Simulation summary

Q: What does MACE-MPA-0 (machine-learned potential) give for AuZnGa (space group F-43m, No. 216)?
A: The polycrystalline longitudinal sound velocity is 2.907 km s⁻¹, the speed of sound (shear waves, polycrystal) is 0.878 km s⁻¹ and the Debye temperature derived from elastic moduli is 111.1 K.